Computed values

compound	symmetry	case	method	calculated bandgap energy [eV]
GeSiO$_{4}$	Cmmm	biaxial ε$_{∥}$ = +2%, (100) plane	HSE06@PBE	4.4
EuPtAlGa$_{2}$	Imm2	-	DFT (r2SCAN)	0.0
Cd$_{2}$OFCl	Cmme	-	HSE06@PBE	2.3
GaAl$_{2}$BN$_{4}$	Fmm2	-	HSE06@PBE	4.1
TiTaAl$_{6}$	P4/mmm	biaxial ε$_{∥}$ = +1%, (001) plane	DFT (r2SCAN)	0.0
Ca$_{2}$ScNbO$_{6}$	P4/mmm	pressure: 4.5 GPa	HSEsol	2.6
Sr$_{2}$TiSnO$_{6}$	I4/m	-	r2SCANh	4.4
VZn$_{3}$	Pm-3m	biaxially strained by -4.5% in the (001) plane, cell otherwise fixed	DFT-PBE	0.0